Simulation summary

Q: What does DFT-r2SCAN give for C substituting for N (site 4 of 4) in Ge3Si3N8 (Imm2) (1 in 16) (remark: doubtful)?
A: The total spin moment ms of the cell is 0.500 μB and the largest local magnetic moment (spin contribution) is 0.140 μB.

Task: estimate the DFT-PBE result for the Pb_Al defect (3-fold site) in Al5GaN4P2 (P31m, No. 157) (20% Pb-doped) (remark: doubtful).
Answer: total spin moment ms of the cell 0.132 μB and largest local magnetic moment (spin contribution) 0.015 μB

Task: estimate the DFT-PBE result for the V_Ge^0 defect in Si2GeN4 (P21/m, No. 11) (supercell of 28 atoms).
Answer: total spin moment ms of the cell 4 μB and largest local magnetic moment (spin contribution) 0.643 μB

Task: estimate the DFT-PBEsol result for the Bi_Si defect in Sn3Si3N8 (P-6, No. 174) (substituted fraction x = 1/6) (remark: doubtful: the k-mesh, or the interpolation on it, may be too coarse).
Answer: total spin moment ms of the cell 0.314 μB and largest local magnetic moment (spin contribution) 0.061 μB

Task: estimate the vdW-DF2 result for the Cd_Fe defect in rhombohedral BiFeO3 (substituted fraction x = 1/6).
Answer: total spin moment ms of the cell 4 μB and largest local magnetic moment (spin contribution) 3.834 μB

Task: estimate the DFT-r2SCAN result for a neutral Ge vacancy in zinc-blende SiGe (F-43m) (54-atom cell) (remark: doubtful).
Answer: total spin moment ms of the cell 0.250 μB and largest local magnetic moment (spin contribution) 0.020 μB

Q: What does DFT (LDA) give for a neutral Br vacancy in PbFCl-type CaFBr (P4/nmm) (24-atom cell)?
A: The total spin moment ms of the cell is 0.995 μB and the largest local magnetic moment (spin contribution) is 0.071 μB.

Task: estimate the revPBE+D3(BJ) result for the V_Cd^0 defect in CdTe (P3m1, No. 156) (supercell of 36 atoms) (remark: doubtful).
Answer: total spin moment ms of the cell 0.000 μB

Q: What does DFT-PBE give for the Mo_Re defect in ReFe3 (P63/mmc, No. 194) (substituted fraction x = 1/6) (remark: doubtful)?
A: The total spin moment ms of the cell is 0.724 μB.

Task: estimate the PBEsol+D3(BJ) result for the I_Se defect (site 1 of 3) in In3GaTeSe3 (P3m1, No. 156) (substituted fraction x = 1/12) (remark: doubtful).
Answer: total spin moment ms of the cell 0.002 μB and largest local magnetic moment (spin contribution) 0.000 μB

Q: What does DFT (LDA) give for the V_Ca^0 defect in Sr2CaF6 (P-3m1, No. 164) (supercell of 36 atoms)?
A: The total spin moment ms of the cell is 2 μB and the largest local magnetic moment (spin contribution) is 0.172 μB.

Task: estimate the RPBE result for the Cd_Al defect in zinc-blende AlP (F-43m, No. 216) (substituted fraction x = 1/27) (remark: doubtful).
Answer: total spin moment ms of the cell 0.009 μB and largest local magnetic moment (spin contribution) 0.001 μB